Calculated properties

At the LC-ωPBE-D3(BJ)/SMD//B3LYP-D4 level, the cleavage of the Hf–O bond by aqueous HF<sub>2</sub>⁻ in the Hf(OH)<sub>3</sub>-OHf(OH)<sub>3</sub> cluster model of HfO<sub>2</sub> (no further explicit waters, etchant at 1 mol/L, a path on which the metal first binds the new group) (remark: this method missed its lab check; a structure keeps a stray imaginary mode; includes the metal's uptake of water; the metal may hold too few waters; with so few waters the separated reactants lie too high, so the etchant seems too reactive; forms with a further bridge, which can be much lower, were left out) shows a Gibbs energy ΔG at 25 °C of the third intermediate referenced to the separated reactants (uncleaved bond, new ligand other than water at the metal centre) of -108.6 kJ/mol.
According to ωB97M-V//PBE0-D3(BJ), the gas-phase reaction SiMe3(NHSiMe3) + HF → SiMe2F(NHSiMe3) + CH4 (remark: not checked against measurements; the barrier from the reactants' complex may be much higher) has an apparent enthalpy barrier of the single step at 298 K, relative to infinitely separated reactants of 119.6 kJ/mol, a single-step activation free energy from separated reactants at 298 K and 1 bar of 166 kJ/mol, a single-step activation free energy from separated reactants at 500 K and 1 bar of 198 kJ/mol and a single-step activation free energy from separated reactants at 700 K and 1 bar of 230 kJ/mol.
At the harmonic transition-state theory on optB88-vdW//rev-vdW-DF2 level, the reaction Ru(C6H6)(chd)* → Ru(cyclo[CH2CHCHCHCHCH])(C6H6)* + H* on Ru/Si-terminated CsCl-type RuSi(110) (chd: 1,3-cyclohexadiene) (remark: the same calculation in rev-vdW-DF2 missed its lab check on barriers) shows a log10 k<sub>fwd</sub> (s⁻¹) at 200 °C of 7.5, a log10 k<sub>fwd</sub> (s⁻¹) at 300 °C of 8.4, a log10 k<sub>fwd</sub> (s⁻¹) at 400 °C of 9.1, a log10 of the reverse rate constant in s⁻¹ at 300 °C, per site at unit coverages of 4.9 and a log10 of the reaction probability per gas-surface collision at 300 °C of -1.5.
According to DD-PBE0 on r²SCAN geometries, an extra Al atom in organosilicate glass (SiCOH) with CH2 as a quarter of its bridges (Fermi level at mid-gap) (remark: not checked against measurements; the glass is a bond-switching model) has a most stable charge state of 1 e.
According to r²SCAN+SOC + Boltzmann transport with a constant mean free path, BaPtSi<sub>3</sub> (#107) (r2SCAN structure) (remark: the same calculation in r2SCAN missed its lab check) has a Hall carrier concentration n<sub>H</sub> at 295 K (from the magnitude of the mean R<sub>H</sub>) of 3.79 ×10²² cm⁻³ and a μ<sub>Hall</sub>/ℓ (T = 295 K, MFP ℓ in nm) of 0.938 cm²/Vs.
At the RPBE//r²SCAN+rVV10 level, the etch step (*O)SiF3 + HF(g) + HF(g) → *OH + HF(g) + SiF4(g) (HF breaking the last Si-O back bond, with a second HF as the proton's relay; once the site has reacted with 1 HF) on α-quartz SiO<sub>2</sub>(0001) at a coverage of 9.7 F nm⁻² (1.44 nm² cell) (remark: not checked against measurements; a lower adsorbed state, with the proton already passed, may exist) shows a total binding energy of the two coadsorbed reactants relative to the free molecules and surface (negative if bound) of -0.15 eV.
At the PBEsol level, HfO<sub>2</sub>:In (18.8 cat%) in the monoclinic P21/c phase with compensating V_O on 4.69% of sites (stress-free, one quasi-random Hf26In6O61 cell) (remark: not checked against measurements) shows a direction-averaged optical permittivity of 4.82.
At the HSE06 ΔSCF on r²SCAN+rVV10 geometries level, an O atom (bonded to C; one of 6 alike) of gaseous hexacarbonylchromium (Cr(CO)6) (isolated molecule) shows an O 1s core ionization energy (vacuum-level reference, calibrated using one measured peak) of 539.91 eV and an O 1s binding energy shift relative to O bonded to 2 H in gas-phase H<sub>2</sub>O of 0.01 eV.
At the ωB97M-V//r²SCAN+rVV10 level, the reaction OH* + EtSH → SEt* + H2O (surface group's replacement) on bixbyite Y<sub>2</sub>O<sub>3</sub>(111) with a bridging hydroxyl coverage of 3.1 OH/nm² (1.94 nm² cell) (remark: not checked against measurements; the product isn't quite the equation's; the saddle may be that of another motion) shows a forward reaction barrier from the adsorbed state of 0.04 eV, an E<sub>TS</sub> − E(separated reactants) of -0.71 eV, an activation energy of the reverse reaction starting from the adsorbed products of 0.04 eV and an E<sub>a</sub>,overall incl. desorption (largest energy increase from any state to a later one) of 0.50 eV.
According to harmonic transition-state theory on RPBE//rev-vdW-DF2, the dissociation of adsorbed NH<sub>2</sub>N into adsorbed NH<sub>2</sub> and adsorbed N on the N/Ti-terminated (100) surface of TiN has a log10 k<sub>fwd</sub> (s⁻¹) at 200 °C of 0.7, a log10 k<sub>fwd</sub> (s⁻¹) at 300 °C of 2.8, a log10 k<sub>fwd</sub> (s⁻¹) at 400 °C of 4.3 and a log10 of the reverse rate constant in s⁻¹ at 300 °C, per site at unit coverages of -1.5.
According to ωB97X-D3(BJ), gaseous AlCl(NEt2)⁻ (singlet, anion of: chloro(diethylamido)aluminium) has an E<sub>ZPE</sub> of 3.808 eV.
At the scalar-relativistic ωB97M-V level, the Os–Os pair (neutral atoms, isolated) (lowest electronic state found, relative to the separate atoms) (remark: not checked against measurements) shows a potential energy of interaction with the atoms 1 Å apart of 291.9 eV.
At the optB88-vdW//rev-vdW-DF2 level, the reaction WCp2* → W(Cp)* + (Cp)* on W(110) (remark: the same calculation in rev-vdW-DF2 missed its lab check) shows an E<sub>a</sub> from the adsorbed reactant of 0.75 eV.
According to optB88-vdW//r²SCAN+rVV10, the reaction SiMe2(NMe2)2 → SiMe2(NMe2)* + NMe2* (SiMe2(NMe2)2 = bis(dimethylamino)dimethylsilane) on amorphous TiO<sub>2</sub> surface with an OH density of 4.1 nm⁻² (1.46 nm² cell) (remark: r2SCAN+rVV10 missed its lab check on barriers; a lower path may exist; one patch of a glass that a learned potential made) has a transition-state energy relative to the adsorbed state of 1.02 eV and an energy of the transition state with respect to the separated reactants of -0.40 eV.
At the ωB97M-V/C-PCM//B3LYP-D4 level, the aqueous oxidation of the Si-H bond of SiHF2-H by H2O2 (3 further explicit waters, etchant at 1 mol/L, multistep oxidation) (remark: this method missed its lab check) shows a maximum Gibbs energy rise from the reactants or any minimum to a later transition state at 25 °C of 88.1 kJ/mol and a base-10 logarithm of the per-bond Eyring rate in s⁻¹ at 25 °C and an etchant concentration of 1 mol L⁻¹ of -2.6.
At the r²SCAN ΔSCF on r²SCAN+rVV10 geometries level, an Al atom (bonded to 3 F) of gaseous aluminium trifluoride (AlF3) (isolated molecule) (remark: its lab check passed, but lacked some of these elements; its calibration, in a metal, may not carry over) shows an Al 2p3/2 core ionization energy (vacuum-level reference, calibrated using one measured peak) of 83.55 eV.
According to r²SCAN+rVV10, In(acac)3 adsorbed on fluorinated bixbyite In2O3(111), with 10.1 F per nm² (coverage 0.56 per nm², intact) (remark: partly dissociated, with a bond stretched by over 18%; one of several forms of this termination) has a Bader net charge on the adsorbed molecule or its fragments of 0.16 e and a vacuum level shift ΔE<sub>vac</sub> due to adsorption of -1.25 eV.
According to PBEsol, LiZrSe2 (P-3m1) (r2SCAN structure) (remark: the lattice has imaginary phonons at 295 K in one or more functionals) has a ρ₀λ product along a (constant mean free path approximation) of 12.6 ×10⁻¹⁶ Ω m², a (ρ₀λ)_c, constant mean free path of 72.7 ×10⁻¹⁶ Ω m² and a resistivity scaling figure of merit ρλ (constant-λ approximation, from orientation-averaged σ) of 17.4 ×10⁻¹⁶ Ω m².
At the HSE06 on r²SCAN+rVV10 geometries level, a c-HfO<sub>2</sub> (111) slab in vacuum (Fm-3m, 3 cation layers) (bare, held to its symmetry) (remark: not checked against measurements) shows a relative energy of the parent bulk polymorph, referenced to bulk monoclinic P21/c of 237.2 meV per cation.
At the r²SCAN+rVV10 level, Ti_4 on Si(111) terminated with 1 ML CH<sub>3</sub>, counted as one CH<sub>3</sub> per top Si atom (lowest form found, unreacted with the surface) (remark: this method missed its lab check; an atom lies within the surface; includes the cost of raising sunken adatoms to the surface; a much lower form may have been missed; rests on an intact structure that is metastable against reacting with the surface) shows a binding energy per atom relative to isolated adatoms (positive = bound) of -0.16 eV and a reaction energy for cluster(N) → cluster(N−1) + isolated adatom, all adsorbed of 1.14 eV.
According to r2SCAN, an O atom (bonded to 2 In, 1 Ga and 1 Zn; 3.73 Å from the defect) at interstitial H (charge -1; as a hydroxyl; nearest metals In at 2.5 Å, Ga at 2.6 Å, In at 2.8 Å, In at 2.8 Å and Zn at 2.9 Å) in low-density a-InGaZnO<sub>4</sub> model with ρ = 5.53 g·cm⁻³ (remark: not checked against measurements; a learned potential made the glass; it may ionize in a larger cell; metals trap two of the electrons, and in HSE06 such forms are almost never as stable as charge +1; without the cell's charged background, about 0.2 eV higher per unit of positive charge; with the core hole its sign may differ) has an initial-state ΔBE(O 1s) vs. the O mean in the defect-free film of 0.40 eV and an initial-state O 1s core-level shift (CLS) from the same atom's binding energy in the pristine structure of -0.07 eV.
At the a collision-limit estimate on ωB97M(2)//PBE0-D3(BJ) level, the gas-phase reaction Ba(MeCp)2 → Ba(MeCp) + MeCp (remark: not checked against measurements) shows an upper-bound log10 k(p→∞) at 200 °C, with k in s⁻¹ of -20.1, an upper-bound log10 k(p→∞) at 300 °C, with k in s⁻¹ of -13.1 and an upper-bound log10 k(p→∞) at 400 °C, with k in s⁻¹ of -8.2.
At the PBEsol level, Sr/Hf co-substituted wurtzite AlN with cation-site fractions of 8.33% Sr and 8.33% Hf (stress-free, one quasi-random Al40Sr4Hf4N48 cell, single domain) (remark: not checked against measurements) shows a piezoelectric coefficient e<sub>33</sub> of 1.59 C m⁻², a piezoelectric coefficient e<sub>31</sub> of -0.62 C m⁻², a piezoelectric coefficient e<sub>15</sub> of -0.39 C m⁻² and an effective thin-film piezoelectric coefficient e<sub>31</sub>,f of -1.26 C m⁻².
At the r²SCAN on r²SCAN+rVV10 geometries level, a C atom (in a molecule with no bond to the surface; bonded to 3 H and Si; C-Si 1.86 Å; one of 2 alike) of intact adsorbed SiMe3Cl on OH-terminated amorphous Al<sub>2</sub>O<sub>3</sub> (7.2 OH nm⁻²) (coverage 0.90 per nm²) (remark: one small patch, and a learned potential made the glass; the surface is metastable, as it has a lower form; at best metastable, as a reacted form is lower) shows a ground-state Bader charge of C of -0.73 e, a Bader charge on core-ionised C, counting the hole's positive charge of -1.40 e and a ΔN<sub>Bader</sub> of the adsorbate (core-hole state minus ground state, overestimates charge transfer) of 0.05.
At the r2SCAN level, an In atom (bonded to 5 O; to 6 O without the defect; 2.30 Å from the defect) at an O vacancy (charge +2; the missing O was bonded to 4 In; nearest metals In at 2.3 Å, In at 2.3 Å, In at 2.5 Å, In at 3.0 Å and In at 3.2 Å) in In-Ga-O in the amorphous phase (In:Ga at. ratio 3:1) (remark: such values missed their lab check, which had only other elements; a learned potential made the glass; includes a lasting rearrangement of the glass) shows a ¹¹⁵In nuclear quadrupole coupling constant (C_Q) of -106 MHz and a η (EFG) of 0.87.
At the ωB97M-V/SMD//B3LYP-D4 with no outer waters level, TiO(C<sub>3</sub>H<sub>4</sub>O<sub>4</sub>)(H<sub>2</sub>O)<sub>4</sub>²⁺ (aq) (distorted octahedral, singlet, ligand bound by 1 carboxyl O, protonated at carboxyl O ×2; ligand, in any protonation state: malonate) shows an energy of the highest occupied molecular orbital of -11.566 eV, an energy of the lowest unoccupied molecular orbital (which may be diffuse) of -0.136 eV, a continuum-model energy of solvation of -884.5 kJ/mol and a dipole moment μ about the centre of mass of 5.24 D.
According to r²SCAN+rVV10, the etch step Cl2(g) → 2 Cl (each on 1 Zr) (Cl2 breaking its Cl-Cl bond) on (100)-oriented ZrN with a clean surface (1.36 nm² cell) (remark: not checked against measurements; its electronic state is in doubt) has a reaction energy relative to the separated reactants of -7.09 eV.
At the ωB97X-D3(BJ) level, the transition state of the gas-phase reaction Ru(chd)(CO)2 + B(OH)(OSiH3)2 → RuH(OB(OSiH3)2)(chd)(CO)2 (singlet path; second reactant: a molecular model of boron's hydroxyl; surface modeled: silica; chd: 1,3-cyclohexadiene) shows a breaking H–O bond length of 1.45 Å, a Mayer bond order for the H-O bond being cleaved of 0.22, a length of the developing ruthenium–hydrogen bond of 1.61 Å, a Mayer bond order (MBO) of the Ru–H bond being formed of 0.60, a length of the developing ruthenium–oxygen bond of 2.18 Å and a Mayer bond order (MBO) of the Ru–O bond being formed of 0.34.
At the r2SCAN level, Si migration by the vacancy mechanism in Nb2N (P-31m) (on Nb's site, paired with a vacancy of Nb) (remark: this method missed its lab check) shows an extrinsic diffusion activation energy (fixed vacancy concentration) of 2.31 eV.
At the PBEsol + non-self-consistent spin-orbit coupling on rescaled r²SCAN geometries level, a free-standing (111) nanofilm (thickness 0.67 nm) of Ir (#225) (3 atomic layers, with 7.8 H atoms/nm² adsorbed in an ordered layer on the top face) shows a DOS(E<sub>F</sub>) normalised by the number of atoms in the conductor of 1.09 states/(eV atom).
According to r²SCAN+rVV10, the reaction [C2H5O]* + MoCl5 → Cl* + [C2H5O]MoCl4 at a full inhibitor layer of ethanol (bound by EtOH + OH* → C2H5O* + H2O; 5.6 per nm²), less one molecule per cell, on Cu<sub>2</sub>O(100) with a bridging OH density of 5.6 nm⁻², as a model of the native oxide on Cu (1.43 nm² cell) (remark: not checked against measurements; other bonds change too) has an energy of the separated products relative to the separated reactants of -0.85 eV.
According to RPA@PBEsol//r²SCAN+rVV10, SiMe3(NMe2) adsorbed on β-Si3N4(0001) with 6.0 OH and 6.0 NH per nm² (coverage 0.67 per nm², intact) (remark: not checked against measurements; the surface is metastable, as it has a lower form) has an E<sub>ad</sub> (negative values indicate attraction to the surface) of -0.71 eV.